Calculated properties

When a F(i) center in GaN (defect charge of +1) is calculated with DFT-r2SCAN (remark: its structure depends on the supercell's size), the distance between F and its nearest N neighbour is 1.53 Å, the distance between F and its nearest Ga neighbour is 1.92 Å, the distance from F to each of its 2nd to 3rd closest Ga neighbors is 2.43 Å and the distance from F to each of its 2nd to 3rd closest N neighbors is 2.54 Å.
We ran DFT-r2SCAN on regular Si–O bond near the interface between amorphous SiO2 and amorphous HfO2 on top of it (1.3 Å into the amorphous SiO2 from interface 1, total charge 0, reaction: among the atoms of Si-O + NH3, a step that breaks Hf-O, Hf-O, Si-O, Si-N and N-H and forms Si-N and O-H) (remark: one path at one site in one model; a more direct path may be much lower; may include a change elsewhere in the stack; not checked against measurements) and found that its forward reaction barrier is 1.50 eV and its energy of the transition state relative to the final state is 1.03 eV.
When a Cd(i) center in Ti2CN in I41/amd, No. 141 (ordered phase of the alloy) is calculated with DFT-r2SCAN (remark: not checked against measurements; it pushes an atom of N off its site), the solution energy of Cd relative to bulk Cd is 12.07 eV.
We ran rev-vdW-DF2 on subsurface interstitial N under the Al-terminated γ-TiAl(110) surface (indices of the four-atom cell, the most weakly bound atom of an adsorbed layer of 4.4 N atoms/nm² (3 per cell), with the others left on the surface, most stable site up to 2.15 Å deep) and found that its largest shift in a host atom's position caused by all nitrogen atoms in the cell is 0.27 Å and its lattice distortion energy of the host per cell, induced by all N atoms together is 0.65 eV.
We ran harmonic transition-state theory on r2SCAN+rVV10//rev-vdW-DF2 on the reaction of adsorbed Rh(CH2CHCH2)(CO)2 with adsorbed O to give adsorbed Rh(CH2CHCH)(CO)2 and adsorbed OH on Rh(111) pre-covered with 7.9 O atoms per nm² (slab area 1.01 × 10⁻¹⁴ cm² per cell) (remark: the same calculation in rev-vdW-DF2 missed its lab check on clean surfaces' barriers; the layer rearranges into a higher form than its reference, and a lower one may exist; the search may have missed a lower arrangement of the layer; the slab's lower magnetic state isn't used; may be too fast, as any rise to the separated fragments isn't counted) and found that its log10 of the forward reaction rate per site in s⁻¹ at unit coverages and 200 °C is -4.0, its log10 of the forward reaction rate per site in s⁻¹ at unit coverages and 300 °C is -1.0 and its log10 of the forward reaction rate per site in s⁻¹ at unit coverages and 400 °C is 1.1.
We ran r2SCAN+rVV10//rev-vdW-DF2 on the reaction 3 MoO2Cl2(g) + 2 (CH3)2NNH2(g) → Mo(s) + 2 MoOCl3(g) + 4 CO(g) + 8 H2(g) + 2 N2(g) (remark: this method missed its lab check, putting depositions too far uphill) and found that its reaction energy from total electronic energies is 8.77 eV, its reaction free energy at 200 °C with each gas at 1 bar is -0.44 eV, its reaction free energy at 300 °C with each gas at 1 bar is -1.96 eV and its reaction free energy at 400 °C with each gas at 1 bar is -3.51 eV.
We ran DFT-r2SCAN on diffusion of the interstitial C along the coincidence interface of Al3Sc(111) with Ti(0001) (heterointerface cell of 1:4 surface cells at 0°, Ti lattice strained to fit by -1.6% and -1.6%) (remark: this method missed its lab check; an idealized interface; the defect probably lies lower away from the interface) and found that its defect formation energy at the boundary minus that of the same defect in bulk Al3Sc is -1.43 eV.
We ran RPBE at r2SCAN's lattice on the (F(O)–Si(Y)) defect complex in cubic Y2O3 in Ia-3, No. 206 (charge -1, C1 symmetry, local vibrational mode: the highest of 2, mainly a stretch of O-Si) (remark: its lab check passed, but had no case like this) and found that its harmonic vibrational wavenumber is 725 1/cm.
When a C atom (bonded to H and 2 C, and to 2 Co of the surface; one of 2 alike) of intact adsorbed (benzene)(1,3-cyclohexadiene)ruthenium on adsorbate-free Co(0001) (at a coverage of 1.19/nm²) is calculated with r2SCAN ΔSCF on r2SCAN+rVV10 geometries (remark: its lab check passed, but had no case like this; partly dissociated, with a bond stretched by over 18%), the E_B(C 1s) (E_F = 0, calibrated to one experimental line) is 284.00 eV.
When Ag in Fm-3m (in shear on (111) along [-1-12], other stresses relaxed) is calculated with DFT-r2SCAN, the min. phonon freq. (7% shear strain, small-supercell q-points, excl. Γ acoustic modes, imaginary if < 0) is 1.69 THz and the min. phonon freq. (10.5% shear strain, small-supercell q-points, excl. Γ acoustic modes, imaginary if < 0) is 1.36 THz.
We ran r2SCAN+rVV10 on the reaction Si-N + HCl → Si-Cl + H-N of one molecule with one Si-N bond in a-Hf2Si2O5N2 (one site selected as typical, initial bond length 1.72 Å, attacked Si linked to 2 O and 2 N, leaving-group N to 3 Si at 109° and 128° to the bond being broken) (remark: this method missed its lab check on reaction energies; a learned potential made the glass; other bonds change too; the search is unsure in glasses with a metal; the attacked bond doesn't fully break) and found that its net reaction energy E_rxn (reference: molecule in vacuum and empty glass matrix, negative values favorable) is 0.66 eV.
We ran DFT-r2SCAN on an In atom (bonded to 6 O; 2.57 Å from the defect) at interstitial H (charge +1; as a hydroxyl; nearest metals Zn at 2.2 Å, In at 2.6 Å, In at 2.7 Å, In at 2.7 Å and In at 2.9 Å) in a-InZnO (In:Zn = 1:1) (remark: such values missed their lab check, which had only other elements; a learned potential made the glass; the sign means little, as η is near 1) and found that its nuclear quadrupole interaction constant C_Q(¹¹⁵In) is -222 MHz and its quadrupole asymmetry parameter η is 0.94.
When gaseous CdBr2 (name: cadmium dibromide) is calculated with G0W0@ωB97X-D3(BJ)//ωB97X-D3(BJ) (remark: not checked against measurements), the binding energy of occupied level 8, counted from the highest, with levels of like energy grouped is 24.2 eV.
We ran DFT-HSE06 on the (Al(Sn)–F(O)) defect complex in rutile SnO2 (charge +1, spin 1/2, about Cs symmetry, nucleus: F with 2 Sn at 2.18 to 2.19 Å and 1 Al at 2.21 Å, part of the defect, 2.98 Å from the atom with the most spin) (remark: in a test radical the isotropic part was over 25% off the all-electron value) and found that its isotropic part of the fluorine-19 hyperfine coupling is -6.40 MHz and its axial component b of the fluorine-19 hyperfine interaction (A∥ = a_iso + 2b) is 1.48 MHz.
We ran ωB97M-V/SMD//B3LYP-D4 with no outer waters on the aqueous conversion of [Ce(H2PO4)2(H2O)6]⁺ (square antiprismatic, doublet, ligand bound by 2 phosphoryl O, protonated at phosphoryl O ×4) to [Ce(H2PO4)2(H2O)5]⁺ (pentagonal bipyramidal, doublet, ligand bound by 2 phosphoryl O, protonated at phosphoryl O ×4) (balanced by liquid water; ligand, in any protonation state: phosphate) (remark: not checked against measurements) and found that its standard Gibbs free energy change at 25 °C is 20.0 kJ mol⁻¹.
When the (Hf(Zr)–La(Zr)) defect complex in m-ZrO2 (charge 0, spin 1/2, about C1 symmetry, nucleus: Zr with 7 O at 2.01 to 2.35 Å, 2.12 Å from the atom with the most spin) is calculated with PBEsol on HSE06 geometries (remark: a lower, rearranged state exists; the isotropic part is numerically unsure by about 3 MHz; the isotropic part lacks core polarization), the ⁹¹Zr Fermi contact term A_iso is 11.5 MHz.
When the (Te(Si)–Te(Si)) defect complex in Si (spin magnetic moments of 0 and 1 μB in charge states +2 and +1, respectively) is calculated with DFT-HSE06 (remark: it has rearranged away from the named sites), the (2+/1+) charge transition level above the VBM is 0.82 eV and the (2+/1+) charge transition level below the CBM is 0.31 eV.
We ran LAK on r2SCAN geometries on an O atom (bonded to 3 In and 1 Ga; 2.65 Å from the defect) at an O vacancy holding one H (charge +1; as H on metal; the missing O was bonded to 3 In and 1 Ga; nearest metals In at 2.2 Å, In at 2.2 Å, In at 2.2 Å, Ga at 2.3 Å and Ga at 4.0 Å) in a-InGaO (In:Ga = 2:1) (remark: such values missed their lab check; a learned potential made the glass) and found that its nuclear quadrupole coupling constant C_Q of ¹⁷O is 2.62 MHz.
We ran RPBE//rev-vdW-DF2 on the reaction CHCHCC* → C2H2* + C2* on Al-terminated Ni2Al3(10-11) (remark: not checked against measurements) and found that its reaction energy at infinite separation of the adsorbed species is 0.45 eV.
We ran TASK on r2SCAN geometries on O-doped GaAlAs2 (P-4m2, 1.4×10²¹ cm⁻³, 6.25% of As sites substituted) (ordered alloy, periodic array of neutral dopants, at the undoped r2SCAN lattice, site symmetry mm2, no spin-orbit coupling) (remark: not checked against measurements; another form is close in energy, and other methods may prefer it; the conduction band edge is ill-defined) and found that its lowest majority-spin CBM sublevel shift (doped minus undoped) is -1.380 eV, its percentage spectral weight in the lowest-lying majority-spin level of the split conduction band bottom is 18 %, its energy shift upon doping of the second-lowest majority-spin level of the split conduction band minimum is -0.477 eV, its majority-spin spectral weight of the second-lowest split conduction-band-edge level is 19 %, its shift upon doping of the third-lowest split CB-edge level, spin-majority is 0.384 eV and its share of spectral weight in the third-lowest sublevel of the split CBM, majority spin is 28 %.
When the (V(As)–H(i)) defect complex in GaAs (spin magnetic moments of 1 and 0 μB in charge states -1 and -2, respectively) is calculated with HISS (remark: one charge is never the lowest (negative U); the same atoms are lower as another defect; from an extrapolated curve; such values missed their lab check), the reorganisation energy λ for q = -1, starting at the q = -2 equilibrium geometry is 0.62 eV.
When a Zn atom (bonded to 4 O at 1.94 to 2.10 Å) in amorphous Ga-Zn oxide (Ga:Zn = 2:1) (defect-free, quenched sample 6) is calculated with r2SCAN with semicore states (remark: such values missed their lab check; a learned potential made the glass), the ⁶⁷Zn quadrupole coupling C_Q (eQV_zz/h) is 21.3 MHz.
We ran DFT-HSE06 on the (Ca(Al)–Cl(O)) defect complex in sapphire (Al2O3) (charge +1, spin 1/2, about C1 symmetry, nucleus: Al with 6 O at 1.85 to 1.97 Å, 1.87 Å from the atom with the most spin) (remark: the isotropic part lacks core polarization) and found that its a_iso(²⁷Al) is -12.1 MHz and its axial part b of the aluminum-27 hyperfine interaction (A∥ = A_iso + 2b) is 0.78 MHz.
We ran DFT-r2SCAN on an O atom (bonded to 2 In and 1 Ga; 2.98 Å from the defect) at an O vacancy (charge 0; the missing O was bonded to 2 In and 2 Ga; nearest metals Ga at 1.5 Å, Ga at 1.7 Å, In at 2.5 Å, In at 2.7 Å and In at 3.6 Å) in amorphous In-Ga oxide (In:Ga = 3:1) (remark: such values missed their lab check; a learned potential made the glass) and found that its nuclear quadrupole coupling constant C_Q of ¹⁷O is 5.28 MHz and its quadrupole asymmetry parameter η is 0.41.